Within ωB97M-V/SMD//B3LYP-D4, the aqueous-phase indium–arsenic bond oxidation of In(OH)2(H2O)-AsH2 (a model cluster for InAs) with H2O2 as the oxidizing agent and H3O⁺ present (3 extra waters included explicitly, relative to the preassociated etchant at 1 M, multistep oxidation path) (remark: this method missed its lab check; includes the metal's uptake of water; the metal may hold too few waters) is found to have an electronic energy of the reactant complex relative to the separated reactants of -130.5 kJ/mol, an electronic energy of the first intermediate relative to the separated reactants (with the bond whole and no new group other than water on the metal after the oxidant has split) of -372.6 kJ/mol, an electronic energy of the second transition state relative to the separated reactants (2 H transfers) of -355.4 kJ/mol, an electronic energy of the second intermediate relative to the separated reactants (with the bond whole and no new group other than water on the metal after the oxidant has split) of -389.0 kJ/mol, an electronic energy of the third transition state relative to the separated reactants (In-O forms) of -372.3 kJ/mol and an electronic energy of the third intermediate relative to the separated reactants (with the bond whole and a new group other than water on the metal after the oxidant has split) of -388.7 kJ/mol.